| crystal | system | theory | remark | a_iso (29Si, atom with the most spin, q = +1) [MHz] |
|---|---|---|---|---|
| Si on C's site near the interface of SiO2 on 4H-SiC(1-100) | 2.1 Å into the 4H-SiC from interface 2, at a site bonded to 4 Si | HSE | one site in one model; this method missed its lab check | -5.5 |